DFT results

Compound & Symmetry & Theory & Bulk modulus [GPa] \\
\hline
monoclinic Mg$_{10}$Al$_{3}$In & Cm & PET-MAD-S 1.6 (machine-learned potential) & 46 \\
rhombohedral BiSbSeTe$_{2}$ & R3m & PET-OMAD-S+D3(BJ) (machine-learned potential) & 46 \\
monoclinic Hf$_{5}$ZrN$_{6}$ & C2/m & MACE-MPA-0 (machine-learned potential) & 276 \\
orthorhombic Fe$_{2}$Co$_{3}$Ni$_{3}$ & Pmmm & GGA-PBE & 196 \\
Ga7As2P2Sb3 & P1 & GGA-PBE & 57 \\
cubic lutetium mononitride & Fm-3m & WC & 170 \\
orthorhombic Fe$_{2}$CoNiB$_{2}$ & Fmm2 & MACE-MPA-0 (machine-learned potential) & 229 \\
orthorhombic Hf$_{3}$C$_{2}$N & Immm & SevenNet-0 (machine-learned potential) & 251 \\